First-principles data

Zr₂AsP₃S₁₂ [Pm] / DFT (PBE) / electron effective mass m* 0.85 mₑ
InGa₂Al₃As₄P₂ [P1] / DFT (r2SCAN) (remark: doubtful) / electron effective mass m* 0.12 mₑ
WSSe [Imm2], ultrathin sheet, 2 monolayers / PBE+D3(BJ) (remark: doubtful) / electron effective mass m* 0.62 mₑ
LaScTe₃ [P3m1] / PBE+D3(BJ) / electron effective mass m* 1.73 mₑ
SnGeSi₂O₈ [P3] / DFT (LDA) / electron effective mass m* 0.79 mₑ
Mo₂S₃Te [Cm] / DFT (LDA) / electron effective mass m* 0.70 mₑ
Mg₅Zn₂O₇ [C2/m] / PBE+D3 / electron effective mass m* 0.31 mₑ
Nb₄Co₄SnPb₃ [P4̄3m] / PW91 / electron effective mass m* 1.37 mₑ